binary-encounter-Bethe (BEB) theory on Hartree-Fock orbitals with an ωB97M-V threshold run on gaseous RuH(CO)4, name: tetracarbonylhydridoruthenium (remark: not checked against measurements; Hartree-Fock's electronic state may differ from DFT's) finished: total electron-impact ionization cross section at 50 eV = 12.8 Å², total electron-impact ionization cross section at 70 eV = 14.4 Å², total electron-impact ionization cross section at 100 eV = 14.8 Å², total electron-impact ionization cross section at 200 eV = 12.8 Å², total electron-impact ionization cross section at 500 eV = 8.01 Å², total electron-impact ionization cross section at 1000 eV = 4.99 Å²
binary-encounter-Bethe (BEB) theory on Hartree-Fock orbitals with an ωB97M-V threshold run on gaseous ScF2, name: scandium difluoride (remark: not checked against measurements; Hartree-Fock's electronic state may differ from DFT's) finished: total electron-impact ionization cross section at 50 eV = 4.73 Å², total electron-impact ionization cross section at 70 eV = 5.23 Å², total electron-impact ionization cross section at 100 eV = 5.37 Å², total electron-impact ionization cross section at 200 eV = 4.71 Å², total electron-impact ionization cross section at 500 eV = 3.03 Å², total electron-impact ionization cross section at 1000 eV = 1.92 Å²
binary-encounter-Bethe (BEB) theory on Hartree-Fock orbitals with an ωB97M-V threshold run on gaseous Ti(NH2), name: amidotitanium (remark: not checked against measurements; Hartree-Fock's electronic state may differ from DFT's) finished: total electron-impact ionization cross section at 50 eV = 7.41 Å², total electron-impact ionization cross section at 70 eV = 7.45 Å², total electron-impact ionization cross section at 100 eV = 7.06 Å², total electron-impact ionization cross section at 200 eV = 5.53 Å², total electron-impact ionization cross section at 500 eV = 3.27 Å², total electron-impact ionization cross section at 1000 eV = 1.99 Å²
binary-encounter-Bethe (BEB) theory on Hartree-Fock orbitals with an ωB97M-V threshold run on gaseous AuMe2(PMe3), name: dimethyl(trimethylphosphine)gold (remark: not checked against measurements; Hartree-Fock's electronic state may differ from DFT's) finished: total electron-impact ionization cross section at 50 eV = 23.1 Å², total electron-impact ionization cross section at 70 eV = 24.4 Å², total electron-impact ionization cross section at 100 eV = 23.7 Å², total electron-impact ionization cross section at 200 eV = 18.8 Å², total electron-impact ionization cross section at 500 eV = 11.0 Å², total electron-impact ionization cross section at 1000 eV = 6.68 Å²
binary-encounter-Bethe (BEB) theory on Hartree-Fock orbitals with an ωB97M-V threshold run on gaseous NiCp, name: (cyclopentadienyl)nickel (remark: not checked against measurements; Hartree-Fock's electronic state may differ from DFT's) finished: total electron-impact ionization cross section at 50 eV = 13.2 Å², total electron-impact ionization cross section at 70 eV = 14.2 Å², total electron-impact ionization cross section at 100 eV = 14.1 Å², total electron-impact ionization cross section at 200 eV = 11.8 Å², total electron-impact ionization cross section at 500 eV = 7.42 Å², total electron-impact ionization cross section at 1000 eV = 4.65 Å²
binary-encounter-Bethe (BEB) theory on Hartree-Fock orbitals with an ωB97M-V threshold run on gaseous Ir(allyl)2, name: bis(allyl)iridium (remark: not checked against measurements; its ionization threshold is unsure; Hartree-Fock's electronic state may differ from DFT's) finished: total electron-impact ionization cross section at 50 eV = 19.9 Å², total electron-impact ionization cross section at 70 eV = 21.0 Å², total electron-impact ionization cross section at 100 eV = 20.4 Å², total electron-impact ionization cross section at 200 eV = 16.1 Å², total electron-impact ionization cross section at 500 eV = 9.48 Å², total electron-impact ionization cross section at 1000 eV = 5.75 Å²
binary-encounter-Bethe (BEB) theory on Hartree-Fock orbitals with an ωB97M-V threshold run on gaseous MoCp2(OH), name: bis(cyclopentadienyl)(hydroxo)molybdenum (remark: not checked against measurements; Hartree-Fock's electronic state may differ from DFT's) finished: total electron-impact ionization cross section at 50 eV = 27.1 Å², total electron-impact ionization cross section at 70 eV = 28.7 Å², total electron-impact ionization cross section at 100 eV = 28.0 Å², total electron-impact ionization cross section at 200 eV = 22.4 Å², total electron-impact ionization cross section at 500 eV = 13.2 Å², total electron-impact ionization cross section at 1000 eV = 8.04 Å²
binary-encounter-Bethe (BEB) theory on Hartree-Fock orbitals with an ωB97M-V threshold run on gaseous AlMe(OEt), name: ethoxo(methyl)aluminium (remark: not checked against measurements) finished: total electron-impact ionization cross section at 50 eV = 12.4 Å², total electron-impact ionization cross section at 70 eV = 13.0 Å², total electron-impact ionization cross section at 100 eV = 12.6 Å², total electron-impact ionization cross section at 200 eV = 9.92 Å², total electron-impact ionization cross section at 500 eV = 5.78 Å², total electron-impact ionization cross section at 1000 eV = 3.50 Å²
binary-encounter-Bethe (BEB) theory on Hartree-Fock orbitals with an ωB97M-V threshold run on gaseous GaMe2(OH2), name: aquadimethylgallium (remark: not checked against measurements) finished: total electron-impact ionization cross section at 50 eV = 11.5 Å², total electron-impact ionization cross section at 70 eV = 12.0 Å², total electron-impact ionization cross section at 100 eV = 11.7 Å², total electron-impact ionization cross section at 200 eV = 9.38 Å², total electron-impact ionization cross section at 500 eV = 5.68 Å², total electron-impact ionization cross section at 1000 eV = 3.53 Å²
binary-encounter-Bethe (BEB) theory on Hartree-Fock orbitals with an ωB97M-V threshold run on gaseous SrS, name: strontium monosulfide (remark: not checked against measurements) finished: total electron-impact ionization cross section at 50 eV = 14.0 Å², total electron-impact ionization cross section at 70 eV = 12.7 Å², total electron-impact ionization cross section at 100 eV = 10.9 Å², total electron-impact ionization cross section at 200 eV = 7.36 Å², total electron-impact ionization cross section at 500 eV = 3.82 Å², total electron-impact ionization cross section at 1000 eV = 2.20 Å²
binary-encounter-Bethe (BEB) theory on Hartree-Fock orbitals with an ωB97M-V threshold run on gaseous SiH2(NMe2), name: (dimethylamido)dihydridosilicon (remark: not checked against measurements) finished: total electron-impact ionization cross section at 50 eV = 11.3 Å², total electron-impact ionization cross section at 70 eV = 11.8 Å², total electron-impact ionization cross section at 100 eV = 11.3 Å², total electron-impact ionization cross section at 200 eV = 8.78 Å², total electron-impact ionization cross section at 500 eV = 5.06 Å², total electron-impact ionization cross section at 1000 eV = 3.04 Å²
binary-encounter-Bethe (BEB) theory on Hartree-Fock orbitals with an ωB97M-V threshold run on gaseous Ir(C2H4), name: (ethylene)iridium (remark: not checked against measurements; Hartree-Fock's electronic state may differ from DFT's) finished: total electron-impact ionization cross section at 50 eV = 11.6 Å², total electron-impact ionization cross section at 70 eV = 12.0 Å², total electron-impact ionization cross section at 100 eV = 11.6 Å², total electron-impact ionization cross section at 200 eV = 9.14 Å², total electron-impact ionization cross section at 500 eV = 5.37 Å², total electron-impact ionization cross section at 1000 eV = 3.26 Å²
binary-encounter-Bethe (BEB) theory on Hartree-Fock orbitals with an ωB97M-V threshold run on gaseous Hf(MeCp)Me, name: methyl(methylcyclopentadienyl)hafnium (remark: not checked against measurements; Hartree-Fock's electronic state may differ from DFT's; spin-contaminated) finished: total electron-impact ionization cross section at 50 eV = 21.6 Å², total electron-impact ionization cross section at 70 eV = 22.3 Å², total electron-impact ionization cross section at 100 eV = 21.3 Å², total electron-impact ionization cross section at 200 eV = 16.5 Å², total electron-impact ionization cross section at 500 eV = 9.55 Å², total electron-impact ionization cross section at 1000 eV = 5.75 Å²
binary-encounter-Bethe (BEB) theory on Hartree-Fock orbitals with an ωB97M-V threshold run on gaseous ZrCl(OMe), name: chloro(methoxo)zirconium (remark: not checked against measurements; its ionization threshold is unsure; Hartree-Fock's electronic state may differ from DFT's; a ground state's spin is unsure) finished: total electron-impact ionization cross section at 50 eV = 11.9 Å², total electron-impact ionization cross section at 70 eV = 12.4 Å², total electron-impact ionization cross section at 100 eV = 12.0 Å², total electron-impact ionization cross section at 200 eV = 9.45 Å², total electron-impact ionization cross section at 500 eV = 5.55 Å², total electron-impact ionization cross section at 1000 eV = 3.36 Å²
binary-encounter-Bethe (BEB) theory on Hartree-Fock orbitals with an ωB97M-V threshold run on gaseous GaMe(iPr), name: isopropyl(methyl)gallium (remark: not checked against measurements) finished: total electron-impact ionization cross section at 50 eV = 14.0 Å², total electron-impact ionization cross section at 70 eV = 14.7 Å², total electron-impact ionization cross section at 100 eV = 14.2 Å², total electron-impact ionization cross section at 200 eV = 11.2 Å², total electron-impact ionization cross section at 500 eV = 6.70 Å², total electron-impact ionization cross section at 1000 eV = 4.13 Å²
binary-encounter-Bethe (BEB) theory on Hartree-Fock orbitals with an ωB97M-V threshold run on gaseous Ru(PhEt)(dmbd), name: (2,3-dimethylbutadiene)(ethylbenzene)ruthenium (remark: not checked against measurements; Hartree-Fock's electronic state may differ from DFT's) finished: total electron-impact ionization cross section at 50 eV = 36.6 Å², total electron-impact ionization cross section at 70 eV = 38.7 Å², total electron-impact ionization cross section at 100 eV = 37.7 Å², total electron-impact ionization cross section at 200 eV = 30.0 Å², total electron-impact ionization cross section at 500 eV = 17.6 Å², total electron-impact ionization cross section at 1000 eV = 10.7 Å²
binary-encounter-Bethe (BEB) theory on Hartree-Fock orbitals with an ωB97M-V threshold run on gaseous Mo(CO), name: carbonylmolybdenum (remark: not checked against measurements; Hartree-Fock's electronic state may differ from DFT's) finished: total electron-impact ionization cross section at 50 eV = 8.48 Å², total electron-impact ionization cross section at 70 eV = 8.83 Å², total electron-impact ionization cross section at 100 eV = 8.59 Å², total electron-impact ionization cross section at 200 eV = 6.91 Å², total electron-impact ionization cross section at 500 eV = 4.14 Å², total electron-impact ionization cross section at 1000 eV = 2.53 Å²
binary-encounter-Bethe (BEB) theory on Hartree-Fock orbitals with an ωB97M-V threshold run on gaseous Si(OtBu)3, name: tris(tert-butoxo)silicon (remark: not checked against measurements) finished: total electron-impact ionization cross section at 50 eV = 34.6 Å², total electron-impact ionization cross section at 70 eV = 37.5 Å², total electron-impact ionization cross section at 100 eV = 37.1 Å², total electron-impact ionization cross section at 200 eV = 30.0 Å², total electron-impact ionization cross section at 500 eV = 17.8 Å², total electron-impact ionization cross section at 1000 eV = 10.8 Å²
binary-encounter-Bethe (BEB) theory on Hartree-Fock orbitals with an ωB97M-V threshold run on gaseous Ti(OMe), name: methoxotitanium (remark: not checked against measurements; Hartree-Fock's electronic state may differ from DFT's; a ground state's spin is unsure) finished: total electron-impact ionization cross section at 50 eV = 8.64 Å², total electron-impact ionization cross section at 70 eV = 8.93 Å², total electron-impact ionization cross section at 100 eV = 8.65 Å², total electron-impact ionization cross section at 200 eV = 6.95 Å², total electron-impact ionization cross section at 500 eV = 4.17 Å², total electron-impact ionization cross section at 1000 eV = 2.56 Å²
binary-encounter-Bethe (BEB) theory on Hartree-Fock orbitals with an ωB97M-V threshold run on gaseous SnCp, name: (cyclopentadienyl)tin (remark: not checked against measurements) finished: total electron-impact ionization cross section at 50 eV = 15.8 Å², total electron-impact ionization cross section at 70 eV = 16.0 Å², total electron-impact ionization cross section at 100 eV = 15.0 Å², total electron-impact ionization cross section at 200 eV = 11.3 Å², total electron-impact ionization cross section at 500 eV = 6.42 Å², total electron-impact ionization cross section at 1000 eV = 3.84 Å²
binary-encounter-Bethe (BEB) theory on Hartree-Fock orbitals with an ωB97M-V threshold run on gaseous PdCp, name: (cyclopentadienyl)palladium (remark: not checked against measurements; Hartree-Fock's electronic state may differ from DFT's; a structure keeps a stray imaginary mode) finished: total electron-impact ionization cross section at 50 eV = 16.3 Å², total electron-impact ionization cross section at 70 eV = 17.1 Å², total electron-impact ionization cross section at 100 eV = 16.7 Å², total electron-impact ionization cross section at 200 eV = 13.4 Å², total electron-impact ionization cross section at 500 eV = 8.02 Å², total electron-impact ionization cross section at 1000 eV = 4.89 Å²
binary-encounter-Bethe (BEB) theory on Hartree-Fock orbitals with an ωB97M-V threshold run on gaseous Ga(NEtMe)3, name: tris(ethylmethylamido)gallium (remark: not checked against measurements) finished: total electron-impact ionization cross section at 50 eV = 31.1 Å², total electron-impact ionization cross section at 70 eV = 33.3 Å², total electron-impact ionization cross section at 100 eV = 32.7 Å², total electron-impact ionization cross section at 200 eV = 26.3 Å², total electron-impact ionization cross section at 500 eV = 15.7 Å², total electron-impact ionization cross section at 1000 eV = 9.65 Å²
binary-encounter-Bethe (BEB) theory on Hartree-Fock orbitals with an ωB97M-V threshold run on gaseous VMe2, name: dimethylvanadium (remark: not checked against measurements; Hartree-Fock's electronic state may differ from DFT's) finished: total electron-impact ionization cross section at 50 eV = 10.2 Å², total electron-impact ionization cross section at 70 eV = 10.6 Å², total electron-impact ionization cross section at 100 eV = 10.3 Å², total electron-impact ionization cross section at 200 eV = 8.15 Å², total electron-impact ionization cross section at 500 eV = 4.83 Å², total electron-impact ionization cross section at 1000 eV = 2.94 Å²
binary-encounter-Bethe (BEB) theory on Hartree-Fock orbitals with an ωB97M-V threshold run on gaseous VCp2, name: bis(cyclopentadienyl)vanadium (remark: not checked against measurements; Hartree-Fock's electronic state may differ from DFT's) finished: total electron-impact ionization cross section at 50 eV = 24.7 Å², total electron-impact ionization cross section at 70 eV = 25.9 Å², total electron-impact ionization cross section at 100 eV = 25.1 Å², total electron-impact ionization cross section at 200 eV = 19.9 Å², total electron-impact ionization cross section at 500 eV = 11.7 Å², total electron-impact ionization cross section at 1000 eV = 7.14 Å²